## Be2SiO4 (space group I-42d), temperature: 300
Boltzmann equation in PET-MAD, on a structure that the potential relaxed and DFT didn't results
mean lattice thermal conductivity κL at 300 K (BTE, machine learning potential): 89.51 W/mK
largest principal value of the lattice thermal conductivity tensor at 300 K (machine learning interatomic potential, phonon BTE): 89.90 W/mK
lattice thermal conductivity along the least conductive direction at 300 K (BTE, machine-learned potential): 88.75 W/mK
ratio of maximum to minimum directional lattice thermal conductivity at 300 K from the Boltzmann transport equation with a machine learning interatomic potential: 1.01
average isotopically pure lattice thermal conductivity at 300 K (BTE, machine-learning potential): 90.76 W/mK
average phonon linewidth-to-frequency ratio at 300 K from the Boltzmann transport equation with a machine-learned interatomic potential: 0.29 %

## iron molybdenum oxide (FeMoO3) (space group R3c)
r²SCAN+U results
remark: the magnetic order is undecided
largest atom-resolved magnetic moment: 3.86 μB
Js: 0.00 T
energy advantage of parallel spin alignment over the best alternative arrangement: -203 meV per magnetic atom